Simulation summary

SOGGA gives ordered TaSb0.25As1.75 [#1] (remark: doubtful: it includes the strain energy of another functional's geometry) an enthalpy of mixing ΔH_mix from the C2/m end members TaAs2 and TaSb2 of 18.89 meV atom⁻¹.